compound	symmetry	system	theory	result
BaSr2Ca15	C2/m	-	PBE	ΔEf 0.02 eV per atom
Ag1 Al2 Ni1	#160	(112̄0) surface, 5.7 Å thick film	MACE-MPA-0 (machine-learned potential)	specific surface energy 1.08 J/m2
L12 ZrIr3	Pm-3m	(111) surface, 6.9 Å film	PBE	mean nearest-neighbour distance 2.752 angstrom; height difference between the highest and lowest nuclei in the film 4.567 angstrom; shortest interatomic distance 2.739 angstrom
Ti₃C₂Si MAX phase	-	neutral C on the Si site (CSi), 48-atom cell, chemical potentials of the pure elements	PET-OMat-S (machine-learned potential)	E_form 2.67 eV